fcc-Au Σ5 [001]/(310) STGB / r²SCAN / shortest gold-gold distance 2.73 Å